Computed values

At the PBEsol+DMFT level, B2 In1 Ti2 (Cmmm) shows a long-time d-shell moment in the paramagnet (maximum over sites) of 0.082 Bohr magnetons, a maximum short-time (τ = 0) d-shell moment of 1.595 Bohr magnetons and a quasiparticle mass renormalisation of 1.128.
At the HSE06 hybrid DFT level, Ag3 Ba1 Lu2 (P4/mmm) (remark: without LO-TO splitting) shows a highest-frequency Γ mode without LO–TO splitting of 110 cm^-1.